Q: What does PBEsol give for InGaAl2Sb4 [P1] (P1 configuration, 54% heteroatomic pairs)?
A: The energy difference ΔE with respect to the Cm arrangement having 46% dissimilar-atom pairs is 4.751 meV per atom.